When the reaction O-Sb(OEt)2* + H2O → O-Sb(OH)(OEt)* + EtOH (co-reactant's ligand exchange; following O-H* + Sb(OEt)3 → O-Sb(OEt)2* + EtOH; the grafted Sb is bonded to one O of the surface) on silanol-terminated SiO$_{2}$(101) in the α-cristobalite structure, α$_{OH}$ = 4.9 OH/nm² (single silanols only) (periodic surface cell, 1.63 nm²) is calculated with transition-state theory on RPBE//r2SCAN+rVV10 (remark: r2SCAN+rVV10 missed its lab check on barriers), the base-10 logarithm of the per-site rate (s⁻¹, per free site) of barrier crossing from the gas at 1 Torr and 100 °C is -5.1, the base-10 logarithm of the per-site rate (s⁻¹, per free site) of barrier crossing from the gas at 1 Torr and 200 °C is -3.7, the base-10 logarithm of the per-site rate (s⁻¹, per free site) of barrier crossing from the gas at 1 Torr and 300 °C is -2.7, the base-10 logarithm of the per-site rate (s⁻¹, per free site) of barrier crossing from the gas at 1 Torr and 400 °C is -2.0, the common logarithm of the rate constant in s⁻¹ for the adsorbed reactant to cross the barrier at 100 °C is 2.4 and the common logarithm of the rate constant in s⁻¹ for the adsorbed reactant to cross the barrier at 200 °C is 4.6.
We ran PBEsol on HSE06 geometries on the H$_{i}$-Ca$_{Zr}$ associate in monoclinic ZrO$_{2}$ (charge 0, spin 1/2, about C1 symmetry, nucleus: O with 3 Zr at 2.11 to 2.17 Å and 1 O at 2.30 Å, 2.3 Å from the atom with the most spin) (remark: this charge is never the stable one) and found that its ¹⁷O Fermi contact term is -35.3 MHz, its A$_{dip}$(¹⁷O) (A∥ = A$_{iso}$ + 2A_dip) is -50.4 MHz, its quadrupolar coupling constant χ of oxygen-17 is -5.02 MHz and its Voronoi spin population of the atom is 0.328 electrons.
We ran optB88-vdW//rev-vdW-DF2 on CH3O adsorbed on Ru(10-15) precovered with 1.2 chd per nm² (1.69 nm² cell, chd: 1,3-cyclohexadiene) (remark: the same calculation in rev-vdW-DF2 missed its lab check on clean surfaces; the clean surface's cell may differ in width) and found that its adsorption energy relative to that on the clean surface (positive = destabilized) is 0.11 eV.
When Re interstitial inside the layer of free-standing monolayer 2H-WSe$_{2}$ is calculated with r2SCAN+rVV10 + spin-orbit coupling (remark: the same atoms are lower as another defect; its charges may be different centres; such values missed their lab check), the ε(+2/+1) − E$_{v}$ is -0.65 eV, the E$_{c}$ − ε(+2/+1) is 2.06 eV, the vacuum-referenced (+2/+1) charge transition level is -5.74 eV, the ε(+1/0) − E$_{v}$ is 0.32 eV, the E$_{c}$ − ε(+1/0) is 1.09 eV and the vacuum-referenced (+1/0) charge transition level is -4.77 eV.